Computed values

compound & space group & functional & calculated band gap [eV] \\
\hline
ZrTi2Si2 & P4/mbm, #127 & r2SCAN & 0.00 \\